## CuAu-ordered GaAlN$_2$, $\mathrm{Al_{i}}$
r²SCAN with HSE06 band edges results
remark: further charges may be stable
no. of unpaired electrons for defect charge +3: 0.00
no. of unpaired electrons for defect charge +2: 1